Calculated properties

Q: What does HSE06+D3 give for monoclinic SiTe2 (P21/c)?
A: The lattice constant a is 6.917 Å, the lattice constant b is 9.145 Å, the lattice constant c is 6.686 Å, the density is 4.521 g/cm³, the mean distance to the nearest neighbour is 2.507 Å and the β of the conventional cell is 100.3 °.
Experiment gives SiTe2 (phase not stated) a density of 4.39 g/cm³.

Q: What does DFT (LDA) give for a vanadium substitutional on Nb (4-fold site) in orthorhombic Nb5Si3 (Fmmm) (1 of 20 replaced)?
A: The density of states within about 0.4 eV of the Fermi level is 0.455 states/eV per atom.

Task: estimate the HISS result for KAuH3 (I4/mmm).
Answer: theoretical widest gap near the Fermi level 3.103 eV and theoretical gap between filled and empty levels 3.103 eV

Q: What does BEEF-vdW give for the (110) surface of orthorhombic Pt3Ba2 (Cmce) (7.3 Å thin film)?
A: The theoretical band gap is 0.00 eV.

Q: What does r2SCAN+D3(BJ) give for the P_Se defect in a sheet of PtHfS3Se (25% P doping)?
A: The net spin moment of the cell is 1 μB and the largest spin moment on one atom is 0.408 μB.

Q: What does DFT-PBEsol give for the (11-20) surface of rhombohedral Al4CuTi2 (R3m) (5.6 Å thin film)?
A: The surface energy is 1.45 J/m².

Q: What does DFT-PBEsol give for the (11-20) surface of InAl2BAs4 (R3m) (3.9 Å film)?
A: The theoretical band gap is 1.52 eV.

Task: estimate the DFT-PBEsol result for Rb4AuBr2Cl (P2/m).
Answer: formation energy -1.43 eV per atom

Task: estimate the DFT-r2SCAN result for the (001) surface of orthorhombic RhHfAs (Pnma) (11.3 Å thin film).
Answer: work function 3.99 eV

Q: What does MACE-MPA-0 (machine-learned potential) give for CrIr3Ru2 (Amm2)?
A: The formation energy is -0.11 eV per atom.

Q: What does MS-PBEl give for the Sn_Ti defect in tetragonal Al2Ti (I41/amd) (1 of 8 replaced) (remark: doubtful: it includes the strain energy of another functional's geometry)?
A: The substitution energy is 2.34 eV.

Task: estimate the TM result for Te substituting for As (site 2 of 2) in In7P3As4 (R3) (1 in 8).
Answer: theoretical widest gap near the Fermi level 0.213 eV and theoretical gap between filled and empty levels 0.000 eV

Task: estimate the r2SCAN+rVV10 result for the N_O defect in monoclinic Sn2OF5 (C2/m) (1 of 4 replaced).
Answer: net spin moment of the cell 1 μB and largest spin moment on one atom 0.171 μB

Task: estimate the DFT-HSE06 result for monoclinic Ir2VTe6 (C2/m).
Answer: net magnetic moment 0.26 μB per atom

Task: estimate the r2SCAN+SOC result for the neutral V_Hf defect in tetragonal RhMoZrHf (P4mm) (32-site supercell).
Answer: density of states within about 0.4 eV of the Fermi level 0.769 states/eV per atom

Q: What does DFT-PBEsol give for the C_N defect (site 3 of 6) in tetragonal ordered Zr0.5Ti0.5N (P4mm) (1 of 24 replaced)?
A: The substitution energy is 1.97 eV.

Task: estimate the r2SCAN+D3(BJ) result for a two-dimensional (2D) nanosheet of monoclinic ordered SnS0.5Se1.5 (P2/m) (layer number N = 1).
Answer: mean distance to the nearest neighbour 2.648 Å, height between the outermost atoms 3.187 Å, lattice constant a 3.782 Å and lattice constant b 6.541 Å

Task: estimate the r2SCAN+SOC result for the (100) surface of SrCu2SiS4 (I-42m) (6.1 Å film) (remark: doubtful: it includes the strain energy of another functional's geometry).
Answer: surface energy 0.41 J/m²

Task: estimate the r2SCAN+D3(BJ)-ATM result for Ru substituting for Si (site 2 of 5) in 15R-SiC (R3m) (1 in 20).
Answer: theoretical widest gap near the Fermi level 0.681 eV and theoretical gap between filled and empty levels 0.681 eV
As measured, undoped SiC (15R, R3m) has a band gap of 3.0 eV (indirect).

Q: What does PET-MAD-S 1.6 (machine-learned potential) give for hexagonal In3AuCa3Si2 (P-62m)?
A: The elastic constant C44 is 42.91 GPa, the highest zone-centre vibration of the computed cell is 256.9 cm⁻¹, the Poisson's ratio (Hill average) is 0.224, the longitudinal speed of sound in a polycrystal is 4.358 km/s, the transverse speed of sound in a polycrystal is 2.600 km/s and the elastic Debye temperature is 301.0 K.

Task: estimate the DFT-PBEsol result for UCu2P2O10 (C2/m).
Answer: largest spin moment on one atom 0.611 μB

Q: What does MACE-MPA-0 (machine-learned potential) give for the neutral V_Al defect in tetragonal Al4PAsSb2 (I-4) (40-atom supercell, referenced to the pure elements)?
A: The formation energy is 2.06 eV.

Task: estimate the DFT-HSE06 result for CuAgZnGeSe4 (C2) (remark: doubtful: it includes the strain energy of another functional's geometry).
Answer: energy of mixing from Ag2ZnGeSe4 and Cu2ZnGeSe4 in the I-42m structure 7.280 meV/atom

Task: estimate the DFT-r2SCAN result for the (11-20) surface of trigonal Pt2YSrP2 (P-3m1) (8.2 Å thin film).
Answer: surface energy 1.30 J/m²